Computed values

## dried a-SiO2 with strained, exposed Si sites and 1.4 free OH/nm², reaction HfCl4 → HfCl3* + Cl* at a full inhibitor layer of aniline (bound by aniline → C6H6N* + H*; 1.4 per nm²), less one molecule per cell,, 1.45 nm² cell, gas at 10 Pa
transition-state theory on r2SCAN+rVV10 results
remark: not checked against measurements; one patch of a glass that a learned potential made; the slab has a lower form; with estimated vibrations
log10 of the net rate per site in s⁻¹ at 150 °C, ignoring competing reactions: 4.1
log10 of the net rate per site in s⁻¹ at 250 °C, ignoring competing reactions: 4.1
log10 of the net rate per site in s⁻¹ at 350 °C, ignoring competing reactions: 4.1